{"compound": "rhombohedral ZnRhF6", "space_group": "R-3, #148", "method": "DFT-r2SCAN", "net magnetization [μB per atom]": 0.12}
{"compound": "orthorhombic CaPtGaSn", "space_group": "Cmc21, #36", "method": "DFT-r2SCAN", "theoretical band gap including spin-orbit coupling [eV]": 0.00}
{"compound": "rhombohedral Na3InPu3Se8", "space_group": "R-3m, #166", "method": "r2SCAN+rVV10", "plasma frequency ω_p [eV]": 0.28, "RMS Fermi velocity [×10⁵ m/s]": 0.36, "bulk resistivity × electron mean free path [×10⁻¹⁶ Ω m²]": 310, "smallest principal plasma frequency [eV]": 0.04, "plasma frequency along the direction where it is highest [eV]": 0.35, "ρ × λ (best axis) [×10⁻¹⁶ Ω m²]": 215}
{"compound": "cubic La4IrAl", "space_group": "F-43m, #216", "method": "DFT-r2SCAN", "net magnetization [μB per atom]": 0.07}
{"compound": "rhombohedral La2MnSnO6", "space_group": "R-3, #148", "method": "r2SCAN+U", "conduction-band effective mass parallel to the ab plane [m_0]": 0.85, "electron effective mass along the c axis [m_0]": 0.52}
{"compound": "triclinic CrSn2F6", "space_group": "P-1, #2", "method": "r2SCAN+U+rVV10 shifted to the HSE06 gap", "long-wavelength limit of the optical refractive index n_∞": 1.79, "electronic dielectric constant": 3.20, "refractive index n (λ = 589 nm)": 1.84, "optical anisotropy Δn in the long-wavelength limit": 0.137, "birefringence Δn at 589 nm": 0.166, "reciprocal dispersive power": 22}
{"compound": "monoclinic KThF5", "space_group": "C2/c, #15", "method": "DFT-r2SCAN", "m_e* [m_0]": 19.00}
{"compound": "Sc3Ni2Sn4", "space_group": "C2/m", "method": "DFT-r2SCAN", "N(E_F) with SOC [per eV per atom]": 0.51}